Calculated properties

formula  space group  case  theory  S (300 K, doping 1e+18 cm⁻³) [uV/K]  S (300 K, doping 1e+19 cm⁻³) [uV/K]  S (300 K, doping 1e+20 cm⁻³) [uV/K]  S (300 K, doping 1e+21 cm⁻³) [uV/K]
SnTi2CaO6  Amm2  electron transport  HSE06 + SOC  -611  -414  -222  -58